DFT results

- LaNbO4 in I41/a, Ru substituting for Nb, 1 in 8: r²SCAN a 5.400 angstrom, cell length c 11.65 angstrom, mean distance between the dopant and its 4 nearest neighbours 1.832 angstrom, atomic volume change ΔΩ/Ω_0 0.014 %
- Rb2MoO2S2 in C2/c, No. 15, vanadium substitutional on Mo, 1 out of 4: HSE theoretical widest gap in the density of states around E_F 1.700 eV, theoretical HOMO-LUMO gap 1.552 eV, net spin magnetization integrated over the cell 1 μ_B, maximum local spin moment 0.348 μ_B
- Ti3Cu2AgS8 in R-3m, No. 166: HSE mean atomic volume 18 Å³ per atom
- BaSrSeTe in R3m, No. 160: r²SCAN electron effective mass m* 0.39 m0
- La3RuTe2 in I4/mmm, Ba substituting for La (6-fold site), 1 in 15: r²SCAN a 4.552 angstrom, cell length c 18.85 angstrom, mean distance between the dopant and its 6 nearest neighbours 3.669 angstrom, atomic volume change ΔΩ/Ω_0 0.889 %
- Ta2Ni2GeSi in Pmc2_1, No. 26, (010)-oriented surface, slab thickness = 14.1 Å: SevenNet-0 (machine-learned potential) surface energy per unit area 1.9 J/m²
- Ca3PdGa3Ge2 in P-62m, No. 189: MACE-MPA-0 (machine-learned potential) (remark: without LO-TO splitting) top zone-centre optical mode 195 1/cm
- SrO2, thin film exposing the (100) face, thickness ~10 Å, S replacing the outermost O atoms: HISS theoretical E_gap 3.9 eV
- Pd2Au2Al in I4/mmm, No. 139, (110)-oriented surface, slab thickness = 8.2 Å: GGA-PBEsol work function Φ 5.0 eV
- CsAuSe3 in C2/c, No. 15, (001)-oriented surface, slab thickness = 14.1 Å: HSE electron affinity (EA) 3.0 eV
- Hf2CSb in R-3m, (11-20) surface, 6.8 Å film: GGA-PBEsol theoretical E_gap 0.0 eV
- Ti3NTe in Cmcm, No. 63, Bi_Ti defect (site 2 of 2), 1 out of 18: r²SCAN DOS near E_F (about ±0.4 eV) 0.609 states/eV per atom